Computed values

| formula | method | remark | harmonic free energy of adsorption at 10 Pa (200 °C) [eV] | harmonic free energy of adsorption at 10 Pa (300 °C) [eV] | harmonic free energy of adsorption at 10 Pa (400 °C) [eV] |
|---|---|---|---|---|---|
| HCOOH/Mo(111) | RPBE//rev-vdW-DF2 | the same calculation in rev-vdW-DF2 missed its lab check on binding energies | 0.34 | 0.60 | 0.86 |